LaScZr2P4 (No. 10), 1 + 1 superlattice by r²SCAN → average bond length from Sc to its 6 closest atoms 2.758 angstrom, average bond length from La to its 6 closest atoms 2.855 angstrom